Calculated properties

compound, space group, case, theory, remark, result
BeHgZn3Se5, C2, C2 order with 50% unlike pairs, r2SCAN, -, harmonic average of the effective mass of holes over crystal directions 0.275 mₑ; energy measured from that of the Imm2 ordering with an unlike-pair fraction of 40% 0.093 meV per atom
hexagonal HfV6P4, P-6m2, lattice parameters set to HfCr6P4 values, LDA, -, density of states within about 0.4 eV of the Fermi energy 0.804 states/eV per atom
monoclinic Ni3PtPd3Al, C2/c, -, PBEsol, -, length of lattice vector a 5.252 angstrom; b-axis lattice constant 15.07 angstrom; unit-cell parameter c 5.249 angstrom; calculated density 11.48 g/cc; mean NN distance 2.592 angstrom; cell angle beta (conventional cell) 92.32 degrees
cubic Ni2CuSn, F-43m, -, LDA, doubtful: it includes the strain energy of another functional's geometry, enthalpy of formation -0.1 eV per atom
tetragonal FeSiAl, I4mm, -, MGGAC, -, calculated E_g 0.0 eV
Ba2La2O5, P4/mmm, -, HSE06, doubtful, harmonic average of the effective mass of holes over crystal directions 1.047 mₑ
NaBrF6, R-3m, -, SevenNet-l3i5 (machine-learned potential), -, enthalpy of formation -1.4 eV per atom
tetragonal Zr2MoAu, P4/mmm, -, r2SCAN, -, compression modulus 147 GPa
tetragonal BaAgGa3, I4mm, [001]–[100] shear strain: +3.38%, r2SCAN, -, density of states within about 0.2 eV of the Fermi energy 0.401 states/eV per atom; total energy per atom referenced to zero strain 3.101 meV per atom; shear component of the stress tensor 1.208 GPa
hexagonal Ba3Mg3In2Ga, P-62m, -, AM05, -, volume 31 Å3/atom
IrCo4Ni2, R3m, -1% biaxial strain in the (0001) plane, PET-OMat-S (machine-learned potential), -, volume 11 Å3/atom
IrCu5, R32, "-2.25% biaxial strain in the (10-10) plane, other dimensions held", LDA, -, calculated E_g 0.0 eV
Mo4TiSSe9, P3m1, -, rVV10, without LO-TO splitting, top zone-centre optical mode 374 cm^-1
hexagonal InAs (indium(III) arsenide), P-6m2, -, rev-vdW-DF2, -, density of states within about 0.2 eV of the Fermi energy 0.550 states/eV per atom
O1-nickel dioxide, -, [11-20]–[1-100] shear strain: +3.38%, r²SCAN+D3(BJ), doubtful, CBM effective mass 0.79 mₑ
monoclinic HfAl3C2N2, C2/m, -, HSE06, -, density of states within about 0.2 eV of the Fermi energy 0.184 states/eV per atom
monoclinic Cu2MnSiSSe3, Cm, -, PBEsol+U+SOC, -, net magnetization 0.6 μ_B/atom
orthorhombic MgAg2SnTe4, Aem2, -, r2SCAN, -, enthalpy of formation -0.4 eV per atom
rhombohedral BaGa2B2O7, R32, -, N12, doubtful, harmonic average of the effective mass of holes over crystal directions 9.115 mₑ
monoclinic Rh10SnGe5, Pm, biaxially strained by +1.5% in the (001) plane, HSE06, -, calculated E_g 0.0 eV
orthorhombic Y6Ir3CoNi2Zn3, Imm2, -2.25% uniaxial strain parallel to [001], r2SCAN, -, volume 19 Å3/atom
cubic LiNbIrTl, F-43m, lattice parameters set to LiNbIrAl values, HSE06, -, calculated E_g 1.5 eV
tetragonal In4GaP5, I-4, -, PBEsol, -, enthalpy of formation -0.2 eV per atom
monoclinic Na2AuGaF6, C2/m, biaxially strained by -0.5% in the (100) plane, r2SCAN, -, total energy per atom referenced to zero strain 0.312 meV per atom; average in-plane stress (tensile positive) -0.279 GPa
Ca4Cu8SiGeAs6, I-42m, -, r2SCAN, -, enthalpy of formation -0.6 eV per atom
trigonal In7GaTe3Se5, P3m1, biaxially strained by +1.5% in the (0001) plane, rev-vdW-DF2, -, total energy per atom referenced to zero strain 2.766 meV per atom; average in-plane stress (tensile positive) 0.934 GPa
FeRhPdGa, F-43m, -, r2SCAN, -, calculated density 10.09 g/cc; mean NN distance 2.616 angstrom; length of lattice vector a 6.042 angstrom; mean distance between the iron site and the 8 closest atoms 2.616 angstrom
orthorhombic MoPt2, Immm, P = 12 GPa, HSE06, -, density of states within about 0.2 eV of the Fermi energy 0.461 states/eV per atom; avg. Fermi velocity v_F 6.793 10⁵ m/s
cubic LaHf, Pm-3m, -, AM05, -, enthalpy of formation 0.4 eV per atom
Nb2MoS2Se4, P3m1, "+2.4% uniaxial strain along [11-20], other dimensions held", rev-vdW-DF2, -, mean NN distance 2.543 angstrom; minimum distance from S to its nearest neighbors 2.452 angstrom; longest S–neighbour distance in the first coordination sphere 2.475 angstrom
orthorhombic CH3Cl3Sn, Pnma, -, rVV10, doubtful, harmonic average of the effective mass of holes over crystal directions 1.339 mₑ
monoclinic Ba3Al2In4, C2/m, P = 3 GPa, r2SCAN, -, calculated E_g 0.0 eV